Calculated properties

GeSSe (Pmm2)
functional: optB88-vdW
remark: doubtful: it relaxed to a cell whose proportions differ from the given one's by over 8%
average DOS within approximately ±0.2 eV of the Fermi level: 0.150 states/eV per atom
Hill shear modulus: 10.49 GPa
modulus of elasticity (Hill average): 27.82 GPa
polycrystalline Poisson's ratio ν (Hill average): 0.326

Pd3AuIn (Cmcm), (100) surface, 4.6 Å film
functional: HSE06 hybrid DFT
work function φ: 4.94 eV

GaCdAsS (R3m, rhombohedral), (11-20) surface plane, slab thickness = 16.2 Å
functional: DFT-LDA
valence band maximum below the vacuum level: 5.53 eV

SrY2S3 (P-3m1), P substituting for S (next to 6 Y), 1 in 12
functional: GGA-PBEsol
average DOS within approximately ±0.4 eV of the Fermi level: 0.298 states/eV per atom

Ti2HfN2 (Immm, orthorhombic), (010) surface plane, slab thickness = 8.2 Å
functional: r2SCAN meta-GGA
work function φ: 3.07 eV

ordered GaSe0.125S0.875 (Cm, monoclinic)
functional: rev-vdW-DF2
V/N: 22.2 Å^3/atom

Ga4Ca (I4/mmm, tetragonal), (100) surface plane, slab thickness = 10.8 Å
functional: PET-MAD-S 1.6 (machine-learned potential)
surface energy per unit area: 0.75 J/m2

RbK5P2 (P3m1)
functional: GGA-PBEsol
remark: without LO-TO splitting
top zone-centre optical mode: 168 cm-1

Ga3BNAs3 (Cm, monoclinic), (010) surface plane, slab thickness = 9.1 Å
functional: r2SCAN meta-GGA
valence band maximum below the vacuum level: 5.11 eV

ordered GeHf0.5Ti0.5O3 (R3m, rhombohedral), (11-20) surface plane, slab thickness = 11.2 Å
functional: GGA-PBEsol
valence band maximum below the vacuum level: 4.32 eV

BeBaPH (P3m1, trigonal)
functional: SevenNet-l3i5 (machine-learned potential)
B_0: 68 GPa

Al3AuY4 (P4/mmm, tetragonal), (110) surface plane, slab thickness = 7.6 Å
functional: HSE06 hybrid DFT
computed energy band gap: 0.00 eV

Cu2Pd2Ag4Fe (Cm, monoclinic)
functional: OFR2
computed energy band gap: 0.00 eV

Y8Sb3Te4S (R-3m), Mn substituting for Sb, 1 in 6
functional: GGA-PBEsol
remark: doubtful
substitution energy E_sub: 4.04 eV

CuMg4O5 (I4/mmm, tetragonal), (110) surface plane, slab thickness = 4.2 Å
functional: r2SCAN meta-GGA
E_vac − E_CBM: 4.27 eV

ordered CuAl0.25Ga0.75O2 (C2/m, monoclinic)
functional: r2SCAN meta-GGA
E_form: -1.73 eV atom⁻¹

WV2 (Fd-3m, cubic), neutral point defect Va_V, periodic cell with 24 atoms
functional: HSE06 hybrid DFT
average DOS within approximately ±0.4 eV of the Fermi level: 0.521 states/eV per atom

NiLi2O2, slab model of the (0001) surface, approximately 10 Å thick, with Na on the outermost Li sites
functional: GGA-PBEsol
⟨d_NN⟩: 2.015 Å
distance between the outermost atomic planes: 9.544 Å
nearest-neighbour distance from a substitution site to the rest of the slab: 2.205 Å

Ti6ZrGe4 (R-3m, rhombohedral), (0001) surface plane, slab thickness = 21.1 Å
functional: r2SCAN+SOC
work function φ: 4.66 eV

Co2CaB2N (I4/mmm, tetragonal), (100) surface plane, slab thickness = 3.4 Å
functional: r2SCAN+rVV10
average DOS within approximately ±0.2 eV of the Fermi level: 0.467 states/eV per atom
spin polarization near the Fermi level: -6.69 %
largest local magnetic moment (spin contribution): 1.326 Bohr magnetons

PbSr4O6 (R-3c, rhombohedral)
functional: optPBE-vdW
E_form: -2.52 eV atom⁻¹

Fe2Ni7 (P-31m)
functional: PET-OMat-S (machine-learned potential)
minimum optical phonon frequency ω_min at the Γ point (imaginary modes negative): 122.2 cm-1

AlNiPt2Co2 (P4mm, tetragonal), (110) surface plane, slab thickness = 3.8 Å
functional: GGA-PBEsol
magnetic moment: 0.66 μB/atom

SnPtSc2 (P4/mmm, tetragonal)
functional: PET-OMAD-S (machine-learned potential)
E_form: -0.91 eV atom⁻¹

Na4Al2Sc2Te5Se3 (Cm)
functional: PET-OMat-S (machine-learned potential)
E_form: -1.01 eV atom⁻¹

ordered Rb0.5K1.5AgSb (Pm, monoclinic), neutral point defect Vac_K (site 3 of 3), periodic cell with 32 atoms
functional: r2SCAN meta-GGA
avg. 1NN radial relaxation around the defect (+ outward, − inward): -0.043 Å
max. displacement of host atoms: 0.867 Å

Ga2WHf2 (P4/mbm, tetragonal)
functional: r2SCAN+rVV10
average DOS within approximately ±0.2 eV of the Fermi level: 0.467 states/eV per atom

ZnTiSc2N (P2/m, monoclinic)
functional: WC
average DOS within approximately ±0.4 eV of the Fermi level: 0.601 states/eV per atom

ordered Hf0.2Ti0.8N (I4/mmm, tetragonal), (110) surface plane, slab thickness = 4.3 Å
functional: r2SCAN meta-GGA
work function φ: 2.58 eV

beta-WP2, (100) surface plane, slab thickness = 9.5 Å
functional: rev-vdW-DF2
work function φ: 4.97 eV

YPdGe2 (P21/m), (110) surface, 8.6 Å film
functional: r2SCAN meta-GGA
work function φ: 4.03 eV

RbCsSe (P4/nmm, tetragonal)
functional: GGA-PBEsol
V/N: 44.6 Å^3/atom